Simulation summary

| Compound | Space group | System | experiment | Functional | E_vac − EF [eV] |
|---|---|---|---|---|---|
| tetragonal yttrium dibromide(001) slab | No. 139 | - | - | r2SCAN+rVV10 | 3.68 |
| HoScHg | Pnma | (101) surface | - | PBEsol | 3.39 |
| rhombohedral ZrPt3(02-21) slab | No. 166 | - | - | r2SCAN+rVV10 | 4.89 |
| tetragonal Ta4PtP(201) slab | No. 124 | - | - | r2SCAN | 4.09 |
| rhombohedral TiTaRe2(11-20) slab | No. 166 | - | - | r2SCAN | 4.74 |
| KPt2Be2 | I4/mmm | (001) surface | - | r2SCAN | 1.12 |
| monoclinic dichromium nitride(11-2) slab | No. 14 | - | Cr2N (P-31m): work function 3.45 eV (film, ion-plasma coating, glow-discharge cleaned, contact potential difference) | r2SCAN | 4.57 |
| CaAg2Si2 | P4/nmm | (110) surface | - | r2SCAN | 3.95 |
| ScV2MoC3H | C2/m | (20-1) surface | - | r2SCAN | 1.99 |
| C54-titanium disilicide(001) slab | - | - | TiSi2 (Fddd): work function 4.1 eV | r2SCAN | 3.60 |
| rhombohedral InGeTe2(10-14) slab | No. 166 | - | - | r2SCAN+rVV10 | 4.45 |
| molybdenum(411) slab | - | - | Mo (bcc, Im-3m): work function 4.3 eV (polycrystal) | r2SCAN | 3.80 |